The O_F defect (5-fold site) in Fr4TlF5 (#79) (1 out of 15) was studied in HSE06, where its unit-cell parameter a equals 9.602 Å, its c equals 6.236 Å, its mean shortest interatomic distance from the doping site equals 2.124 Å and its relative change in volume per atom equals 0.022 %.
Within r²SCAN, the W_In defect in rock-salt InAs (1 out of 16) is found to have a unit-cell parameter a of 5.682 Å, a mean dopant–neighbour distance over the 6 closest atoms of 2.590 Å and a relative change in volume per atom of -0.126 %.